Calculated properties

Crystal, Space group, System, Functional, Remark, Result
*CCHO → *CCO + *H over Ru(10-11), -, -, optB88-vdW//rev-vdW-DF2, the same calculation in rev-vdW-DF2 missed its lab check, activation barrier from the adsorbed reactant 0.61 eV
gas-phase dissociative ionization e⁻ + MoCp2(OH) → MoCp2⁺ + OH + 2 e⁻, -, -, r2SCAN-D4//ωB97X-D3(BJ), not checked against measurements, thermochemical threshold energy at 0 K 9.02 eV
m-phase Hf0.5Zr0.5O2 (P21/c) containing yttrium at 6.25% and tantalum at 6.25% of all cations, -, "stress-free, one quasi-random Hf14Zr14Y2Ta2O64 cell", HSE06, not checked against measurements, mean optical permittivity 4.39
transition state of the gas-phase reaction Si(CH3)3(NHSi(CH3)3) + Si(NH2)(OSiH3)3 → Si(CH3)3(NHSi(OSiH3)3) + Si(CH3)3(NH2), -, singlet path; second reactant: a molecular model of an amino group on oxide; surface modeled: silicon oxynitride, ωB97X-D3(BJ), -, Si-N distance (breaking bond) 1.89 Å; Si-N Mayer bond order (breaking bond) 0.76; H-N distance (breaking bond) 1.71 Å; H-N Mayer bond order (breaking bond) 0.14; Si-N distance (forming bond) 2.37 Å; Si-N Mayer bond order (forming bond) 0.37
HfAl, Cmcm, Al vacancy, r2SCAN + transition-state theory with r2SCAN vibrations, this method missed its lab check on diffusion in compounds, log10 of the defect's own diffusion coefficient in cm²/s at 300 °C (along a) -17.1
hydroxylated monoclinic ZrO2 (-111) facet with 4.5 μ-OH groups per nm², -, "C atom (in C5H6OZr; bonded to H, 2 C and Zr; one of 5 alike) of the adsorbed product of the step (O)2Zr(C5H5)(NMe2)* + H2O → (O)2Zr(C5H5)(OH)* + HNMe2 (earlier: ZrCp(NMe2)3 binds at O-H and loses NMe2 as HNMe2, then the grafted group loses NMe2 as HNMe2 to another O-H), coverage 0.75 per nm²", HSE06 ΔSCF on r2SCAN+rVV10 geometries, not checked against measurements; the product may have lower forms, "core-level C 1s binding-energy shift (relative to C bonded to H, 2 C and Zr in gaseous ZrCp(NMe2)3) -0.58 eV"
IGZO (InGaZnO4), P2/m, "S-for-O substitution, Ga and Zn ordered in rows, charge +3, spin 1/2, on the O site with 3 In and 1 Zn at a mean 2.12 Å, about C1 symmetry, nucleus: O with 1 Zn at 2.02 Å, 2 In at 2.16 to 2.20 Å and 1 S at 2.27 Å, 2.27 Å from the atom with the most spin", HSE06, this charge is never the stable one, principal ¹⁷O hyperfine value (smallest in size) -44.7 MHz; principal ¹⁷O hyperfine value (middle in size) -45.4 MHz; principal ¹⁷O hyperfine value (largest in size) -190 MHz; core-polarization part of the isotropic ¹⁷O hyperfine coupling 41.7 MHz
reaction of HF with Si(OH)(NH2)2(NHSiH3) in water to give SiH3(NH2) and SiF(OH)(NH2)2, -, "undissociated molecules at 1 mol/L in pure water, no explicit solvent", ωB97M-V/C-PCM//B3LYP-D4, checked against only a few measurements, Gibbs energy of reaction at 25 °C -83.0 kJ/mol
second Si–N cleavage intermediate of SiF3-NHSi(OH)3 (SiN_x cluster model) in aqueous medium with HF as the attacking reagent, -, "3 further explicit waters, etchant at 1 mol/L, associative path; at this point: adduct", ωB97M-V/SMD//B3LYP-D4, -, Si-N Wiberg bond order (bond to the leaving group) 0.47; intrinsic atomic orbital charge on the central Si 2.07 e; intrinsic atomic orbital charge on the leaving N -0.98 e
amorphous oxide with a metal composition of In:Ga:Zn = 2:1:1, -, "In atom (with a share of the trapped electrons; neighbours O at 2.10, 2.19, 2.20 and 2.24 Å; nearest metal In at 2.99 Å; 2.86 Å from the defect) at interstitial H (charge -1; as a hydroxyl; nearest metals Ga at 2.3 Å, Zn at 2.5 Å, In at 2.7 Å, In at 2.8 Å and Zn at 2.8 Å)", LAK on r2SCAN geometries, "such values missed their lab check, which had only other elements; a learned potential made the glass; it may ionize in a larger cell; metals trap two of the electrons, and in HSE06 such forms are almost never as stable as charge +1; includes a lasting rearrangement of the glass", quadrupole coupling C_Q of ¹¹⁵In 138 MHz; field-gradient asymmetry η 0.54
c-indium oxide, -, "S-for-O substitution, in its lowest form at each charge", HSE06, not checked against measurements, "lowest principal value of the elastic dipole (positive if it expands the crystal) (charge +2, Fermi level at the valence band top) 10.2 eV; middle principal value of the elastic dipole (positive if it expands the crystal) (charge +2, Fermi level at the valence band top) 15.0 eV; highest principal value of the elastic dipole (positive if it expands the crystal) (charge +2, Fermi level at the valence band top) 24.1 eV"
an isolated pair of neutral Ar and Os atoms, -, "lowest electronic state found, the interaction energy over the bare nuclei's repulsion", scalar-relativistic r2SCAN, not checked against measurements, screening function (0.7 Å apart) 0.0215; screening function (0.8 Å apart) 0.0148; screening function (0.9 Å apart) 0.0102
interstitial hydrogen near the Si3N4/Si(001) heterointerface, -, "8.5 Å into the Si from interface 1, bonded to 2 Si at charge +1, bonded to 1 Si at charge -1", HSE06, one site in one model, "net spin moment (charge state +1) 0.00 μB; length of the H atom's shortest bond, to Si (charge state +1) 1.607 Å; intrinsic atomic orbital (IAO) charge of the H atom (charge state +1) -0.12 e"
"Si3Ge:Bi (P-4m2, 4.17% of Si sites, [Bi] = 1.5×10²¹ cm⁻³)", -, "ordered alloy, periodic array of neutral dopants, site beside 2 Si and 2 Ge, at the undoped r2SCAN lattice, site symmetry mm2, no spin-orbit coupling", LAK on r2SCAN geometries, "not checked against measurements; another form is close in energy, and other methods may prefer it", "band velocity relative to the undoped band's (corrected for the array's band folding, at the Fermi surface) 0.97; spectral weight kept by the unfolded band (at the Fermi surface) 81 %; share of the band on Bi (at the Fermi surface) 10 %; share of the band on the replaced atom before doping (at the Fermi surface) 3.0 %"
gas-phase addition MoO2(acac)2 + SiH4 → MoH(O)(SiH3O)(acac)2, -, acac: acetylacetonate, PW6B95-D3(BJ)//ωB97X-D3(BJ), not checked against measurements, reaction enthalpy at 298 K -15.9 kJ/mol
α-gallium oxide, R-3c, "B-for-Ga substitution, neutral, B relaxed off the site, 1e20 defects/cm³, averaged over directions", HSE06 (partly with r2SCAN force constants) + T-matrix and Boltzmann transport, the same calculation in r2SCAN missed its lab check; the change in the bonds probably reaches beyond the atoms calculated, lattice thermal conductivity at 200 K 19.0 W/(m K); lattice thermal conductivity at 400 K 9.36 W/(m K); lattice thermal conductivity at 600 K 6.40 W/(m K)